HfS8TaZr2, Lu-for-Zr substitution (Lu_Zr) (site 1 of 2) in a sheet, 1 in 4
functional: r2SCAN
ΔE_sub: -0.78 eV

chalcopyrite copper indium sulfide (space group I-42d), Ag-for-Cu substitution (Ag_Cu), 1 in 8
functional: PBE
ΔE_sub: 0.33 eV

hexagonal MoSe8W3 (space group P-6m2), Sb-for-W substitution (Sb_W) (site 2 of 2), 1 in 9
functional: LDA
remark: doubtful: it includes the strain energy of another functional's geometry
ΔE_sub: 4.47 eV

trigonal Ge3Si (space group P3m1), B-for-Si substitution (B_Si) (site 1 of 2), 1 in 8
functional: PBEsol
remark: doubtful: it includes the strain energy of another functional's geometry
ΔE_sub: 0.91 eV

monoclinic GeN4Si2 (space group Pm), O-for-N substitution (O_N) (site 4 of 8), 1 in 16
functional: rVV10
remark: doubtful: it includes the strain energy of another functional's geometry
ΔE_sub: 0.46 eV

tetragonal MoO6W (space group P4cc), Ta-for-Mo substitution (Ta_Mo), 1 in 4
functional: r²SCAN+SOC
ΔE_sub: -1.19 eV

C11b tungsten disilicide, Mo-for-W substitution (Mo_W), under -1.2% of biaxial strain in the (001) plane, 1 in 9
functional: PBEsol
ΔE_sub: -0.49 eV

1T-titanium disulfide (space group P-3m1), N-for-S substitution (N_S), under +1.5% of biaxial strain in the (0001) plane, 1 in 18
functional: vdW-DF2
remark: doubtful: it includes the strain energy of another functional's geometry
ΔE_sub: 0.66 eV

tetragonal Al4As2PSb (space group P-42m), Se-for-P substitution (Se_P), 1 in 4
functional: PBE
ΔE_sub: 0.46 eV

Mg2SnSiO6 (space group R3), B substituting for Si, 1 in 4
functional: PET-OMat-S (machine-learned potential)
ΔE_sub: 3.45 eV

orthorhombic S4SnZr (space group Imma), Se-for-S substitution (Se_S) (next to 1 Sn and 2 Zr), 1 in 16
functional: PBE
ΔE_sub: 0.14 eV

orthorhombic Al5Ti3 (space group Pmmm), Sn-for-Al substitution (Sn_Al) (site 1 of 4), 1 in 20
functional: PBE
remark: doubtful: it includes the strain energy of another functional's geometry
ΔE_sub: 0.52 eV